Calculated properties

[r2SCAN on HSE06 geometries] monoclinic HfO2 in P21/c, C on O's site next to Sc on Hf's site, charge +2, spin 1/2, on the O site with 3 Hf at a mean 2.08 Å, about C1 symmetry, nucleus: Hf with 6 O at 2.07 to 2.20 Å and 1 C at 2.29 Å, 2.29 Å from the atom with the most spin: net unpaired spin inside the atomic Voronoi polyhedron = 0.099 electrons